{"compound": "Co(CO)3* → Co(CO)2* + CO* on Al/Co-terminated CoAl(110)", "method": "harmonic transition-state theory on RPBE//rev-vdW-DF2", "remark": "may include the slab's own magnetism; an earlier saddle may be higher", "log10 of the forward rate constant in s⁻¹ (200 °C)": 10.9, "log10 of the forward rate constant in s⁻¹ (300 °C)": 11.3, "log10 of the forward rate constant in s⁻¹ (400 °C)": 11.6, "log10 of the backward rate constant in s⁻¹ (300 °C, per site at unit coverages)": 5.5}
{"compound": "loss of one H atom from adsorbed CH2C(CH)O to the Ru(0001) surface, leaving CH2C(C)O* and H*", "method": "harmonic transition-state theory on r²SCAN+rVV10//rev-vdW-DF2", "remark": "the same calculation in rev-vdW-DF2 missed its lab check on barriers", "log10 of the forward rate constant in s⁻¹ (200 °C)": 10.3, "log10 of the forward rate constant in s⁻¹ (300 °C)": 10.8, "log10 of the forward rate constant in s⁻¹ (400 °C)": 11.2, "log10 of the backward rate constant in s⁻¹ (300 °C, per site at unit coverages)": 7.2}